Simulation summary

r2SCAN run on La3Co4Ge4 (space group I-43m) finished: d(log moment)/d(log volume) = 2.42, bulk modulus (K) = 95.6 GPa
r2SCAN run on Mn2Pt6B (space group Fm-3m) finished: d(log moment)/d(log volume) = 0.10, bulk modulus (K) = 218 GPa
r2SCAN run on La5Au2Bi (space group I4/mcm) finished: d(log moment)/d(log volume) = -0.29, bulk modulus (K) = 49.6 GPa
r2SCAN+rVV10 run on CuIn2Se2S2 (space group C2) finished: d(log moment)/d(log volume) = 5.40, bulk modulus (K) = 38.6 GPa